First-principles data

formula & symmetry & method & result \\
\hline
La$_2$ScAl & P2$_1$/m & r2SCAN meta-GGA & magnitude of the Al quadrupole coupling constant 2.19 MHz; maximum aluminum nuclear quadrupole resonance (NQR) frequency 0.614 MHz \\
Ba$_2$SrY$_2$Cu$_2$PtO$_{10}$ & C2/m & r2SCAN+U & magnitude of the Sr quadrupole coupling constant 38.6 MHz; maximum strontium nuclear quadrupole resonance (NQR) frequency 6.16 MHz; electric field gradient V$_{zz}$ at Y -5.69 ×10²¹ V/m²; EFG asymmetry parameter η at the Y site 0.76; electric field gradient V$_{zz}$ at Cu -8.26 ×10²¹ V/m²; EFG asymmetry parameter η at the Cu site 0.14 \\
InGeO$_3$ & P$\bar{3}$1m & r2SCAN meta-GGA & magnitude of the Ge quadrupole coupling constant 29.0 MHz; maximum germanium nuclear quadrupole resonance (NQR) frequency 4.84 MHz; electric field gradient V$_{zz}$ at O 10.1 ×10²¹ V/m²; EFG asymmetry parameter η at the O site 0.74; magnitude of the O quadrupole coupling constant 6.24 MHz; maximum oxygen nuclear quadrupole resonance (NQR) frequency 1.72 MHz \\
ReK2RbCs2O6 & C2/m, no. 12 & r2SCAN meta-GGA & magnitude of the Rb quadrupole coupling constant 54.0 MHz; maximum rubidium nuclear quadrupole resonance (NQR) frequency 27.7 MHz; electric field gradient V$_{zz}$ at K 4.10 ×10²¹ V/m²; EFG asymmetry parameter η at the K site 0.01; magnitude of the K quadrupole coupling constant 5.98 MHz; maximum potassium nuclear quadrupole resonance (NQR) frequency 2.99 MHz \\
Zr$_4$Zn$_2$S & C2/m & r2SCAN meta-GGA & magnitude of the S quadrupole coupling constant 0.854 MHz; maximum sulfur nuclear quadrupole resonance (NQR) frequency 0.469 MHz \\
MnPdCu2 & Pmmn & r2SCAN meta-GGA & magnitude of the Pd quadrupole coupling constant 58.8 MHz; maximum palladium nuclear quadrupole resonance (NQR) frequency 17.0 MHz; electric field gradient V$_{zz}$ at Cu 0.94 ×10²¹ V/m²; EFG asymmetry parameter η at the Cu site 0.56; magnitude of the Cu quadrupole coupling constant 4.98 MHz; maximum copper nuclear quadrupole resonance (NQR) frequency 2.62 MHz \\
C$_4$H$_{14}$Cl$_2$N$_2$Pd & P2$_1$/c & r2SCAN+rVV10 & magnitude of the Cl quadrupole coupling constant 32.0 MHz; maximum chlorine nuclear quadrupole resonance (NQR) frequency 16.1 MHz \\
La$_2$CuGa$_3$Al$_4$ & P$\bar{4}$m2 & r2SCAN meta-GGA & magnitude of the Cu quadrupole coupling constant 22.0 MHz; maximum copper nuclear quadrupole resonance (NQR) frequency 11.0 MHz \\
Ca$_2$InBr$_5$ & Cmcm & r2SCAN+rVV10 & magnitude of the In quadrupole coupling constant 73.8 MHz; maximum indium nuclear quadrupole resonance (NQR) frequency 12.0 MHz \\
Sc$_3$PdGa & Cmcm & r2SCAN meta-GGA & magnitude of the Ga quadrupole coupling constant 5.37 MHz; maximum gallium nuclear quadrupole resonance (NQR) frequency 2.69 MHz \\
Cr2MnNi9 & P4/mmm & r2SCAN meta-GGA & magnitude of the Mn quadrupole coupling constant 1.93 MHz; maximum manganese nuclear quadrupole resonance (NQR) frequency 0.580 MHz \\
BaPtIn2 & Cmcm & r2SCAN meta-GGA & magnitude of the In quadrupole coupling constant 170 MHz; maximum indium nuclear quadrupole resonance (NQR) frequency 28.3 MHz \\
Ca2PdPt3Ge4 & P-4m2 & r2SCAN meta-GGA & magnitude of the Pd quadrupole coupling constant 94.6 MHz; maximum palladium nuclear quadrupole resonance (NQR) frequency 28.4 MHz \\
Ba2Zn3Sb2O2 & I4/mmm & r2SCAN meta-GGA & magnitude of the Sb quadrupole coupling constant 71.7 MHz; maximum antimony nuclear quadrupole resonance (NQR) frequency 21.5 MHz; electric field gradient V$_{zz}$ at O 8.26 ×10²¹ V/m²; EFG asymmetry parameter η at the O site 0.35; magnitude of the O quadrupole coupling constant 5.12 MHz; maximum oxygen nuclear quadrupole resonance (NQR) frequency 1.50 MHz \\
NH$_4$AlI$_4$ & I4$_1$/a & r2SCAN+rVV10 & magnitude of the H quadrupole coupling constant 0.208 MHz; maximum hydrogen nuclear quadrupole resonance (NQR) frequency 0.156 MHz; electric field gradient V$_{zz}$ at Al 0.199 ×10²¹ V/m²; EFG asymmetry parameter η at the Al site 0.00; magnitude of the Al quadrupole coupling constant 0.706 MHz; maximum aluminum nuclear quadrupole resonance (NQR) frequency 0.212 MHz \\
VRuRh & P63/mmc & r2SCAN meta-GGA & magnitude of the Ru quadrupole coupling constant 11.4 MHz; maximum ruthenium nuclear quadrupole resonance (NQR) frequency 3.43 MHz; electric field gradient V$_{zz}$ at Rh 7.94 ×10²¹ V/m²; EFG asymmetry parameter η at the Rh site 0.00 \\